Task: estimate the r2SCAN+rVV10 result for single-layer SnTe with the SnS-type structure (at +2% strain along the armchair axis with the other axis held, uniform polarization reversal at fixed lattice) (remark: not checked against measurements).
Answer: switching energy barrier 31.15 meV per 4-atom cell

Task: estimate the LDA result for an SnS-type monolayer of GeSe (at +4% strain along the zigzag axis with the other axis held, uniform polarization reversal at fixed lattice) (remark: not checked against measurements).
Answer: switching energy barrier 1.01 meV per 4-atom cell

Q: What does LDA give for ML SnS (SnS structure) (at -2% strain along the zigzag axis with the other axis held, uniform polarization reversal at fixed lattice) (remark: not checked against measurements)?
A: The switching energy barrier is 1.08 meV per 4-atom cell.

Q: What does PBEsol give for single-layer SnSe with the SnS-type structure (at +2% strain along the armchair axis with the other axis held, uniform polarization reversal at fixed lattice) (remark: not checked against measurements)?
A: The switching energy barrier is 3.50 meV per 4-atom cell.

Task: estimate the PBEsol result for single-layer GeS with the SnS-type structure (coherent single-domain switching under -1% biaxial strain, lattice vectors fixed) (remark: not checked against measurements).
Answer: switching energy barrier 76.40 meV per 4-atom cell